{"formula": "rhombohedral In3Au3Sb (11-20) surface", "sg": "R-3", "case": "8.3 Å thick layer", "xc": "r2SCAN", "electron work function [eV]": 4.25}
{"formula": "InAl2AsSb2", "sg": "Imm2", "case": "(010) surface, 19.4 Å film", "xc": "r2SCAN", "EA [eV]": 4.16}
{"formula": "tetragonal TiGeO4", "sg": "I41/a", "xc": "PBEsol+DMFT", "maximum dynamically screened moment of a d shell in the paramagnetic state [Bohr magnetons]": 0.000, "largest unscreened (instantaneous) d-shell local moment [Bohr magnetons]": 1.157}
{"formula": "Rh2CoAl4", "sg": "P4/mmm", "case": "neutral Rh-on-Co antisite, 28-atom cell", "xc": "AM05", "density of states within about 0.4 eV of the Fermi energy [states/eV per atom]": 0.442}
{"formula": "hexagonal manganese (Mn)", "sg": "P63/mmc", "case": "(0001) slab, 15.9 Å thick layer", "xc": "PBEsol", "electron work function [eV]": 5.16, "experiment": "Mn (bcc): work function 4.1 eV"}
{"formula": "monoclinic MoZrSe4", "sg": "Cm", "case": "two-dimensional (2D) nanosheet, 2L", "xc": "HSE06+D3(BJ)", "remark": "doubtful", "EA [eV]": 5.57}
{"formula": "rhombohedral ordered W1.5Mo1.5Al", "sg": "R32", "case": "Ge-for-Al substitution, substituted fraction x = 1/8", "xc": "MACE-MPA-0 (machine-learned potential)", "substitutional energy [eV]": 0.67}
{"formula": "tetragonal BiGaNi5", "sg": "P4/mmm", "case": "neutral Ni-on-Ga antisite defect, pure-element reservoirs, 28-atom supercell", "xc": "r2SCAN", "formation enthalpy [eV]": 1.72}